According to r2SCAN+D3(BJ), In3B5N5P3 (P3m1) has a mass per unit volume of 4.807 g/cm^3, an average nearest-neighbour interatomic distance of 1.944 angstrom, an a of 2.873 angstrom, a cell parameter along the c axis of 27.14 angstrom and an In-site bond distance averaged over the first neighbor shell of 2.548 angstrom.

According to PBEsol, VAu2 (Immm) (remark: not the ground state) has a mass per unit volume of 15.48 g/cm^3, an average nearest-neighbour interatomic distance of 2.748 angstrom, an a of 3.183 angstrom, a unit-cell parameter b of 3.559 angstrom, a cell parameter along the c axis of 8.424 angstrom and an average of the 12 shortest interatomic distances from the Au site of 2.848 angstrom.

At the r2SCAN+rVV10 level, W2Ti2STe7 (P3m1) shows a mass per unit volume of 7.478 g/cm^3, an average nearest-neighbour interatomic distance of 2.703 angstrom, an a of 3.581 angstrom, a cell parameter along the c axis of 27.77 angstrom and an average of the 6 shortest interatomic distances from the Ti site of 2.751 angstrom.

At the r2SCAN level, ScFeCr2O6 (R3) (remark: not the ground state) shows a mass per unit volume of 4.839 g/cm^3, an average nearest-neighbour interatomic distance of 1.977 angstrom, an a of 5.109 angstrom, a cell parameter along the c axis of 13.70 angstrom and an average of the 6 shortest interatomic distances from the Fe site of 2.045 angstrom.

According to PBEsol, Sc7Pd2Te2 (Imm2) has a mass per unit volume of 5.431 g/cm^3, an average nearest-neighbour interatomic distance of 2.752 angstrom, an a of 3.717 angstrom, a unit-cell parameter b of 14.44 angstrom, a cell parameter along the c axis of 8.918 angstrom and an average of the 7 shortest interatomic distances from the Pd site of 2.738 angstrom.

According to r2SCAN, Cu2NiAl3 (P4/mmm) has a mass per unit volume of 5.929 g/cm^3, an average nearest-neighbour interatomic distance of 2.516 angstrom, an a of 2.949 angstrom, a cell parameter along the c axis of 8.592 angstrom and an average of the 14 shortest interatomic distances from the Cu site of 2.711 angstrom.

At the r2SCAN+rVV10 level, ScBN2 (Aem2) shows a mass per unit volume of 3.573 g/cm^3, an average nearest-neighbour interatomic distance of 1.601 angstrom, an a of 6.635 angstrom, a unit-cell parameter b of 5.028 angstrom, a cell parameter along the c axis of 4.669 angstrom and an average of the 3 shortest interatomic distances from the Sc site of 2.136 angstrom.

At the r2SCAN level, Mg2Al2MnS6 (C2/m) shows a mass per unit volume of 2.956 g/cm^3, an average nearest-neighbour interatomic distance of 2.435 angstrom, an a of 6.132 angstrom, a unit-cell parameter b of 10.81 angstrom, a cell parameter along the c axis of 6.281 angstrom and a conventional unit cell angle β of 109.2 degrees.